crystal & symmetry & method & result \\
\hline
F4 Na2 O2 W1 & Pbcn, #60 & r²SCAN & field gradient Vzz (W) 31.2 ×10²¹ V/m²; field gradient's asymmetry (W) 0.77; field gradient Vzz (O) 5.22 ×10²¹ V/m²; field gradient's asymmetry (O) 0.17; quadrupole coupling size (O) 3.23 MHz; highest NQR line (O) 0.963 MHz \\
Cu1 Ni1 Sc1 Si2 & I$\bar{4}$m2, #119 & r²SCAN & field gradient Vzz (Si) -0.58 ×10²¹ V/m²; field gradient's asymmetry (Si) 0.27 \\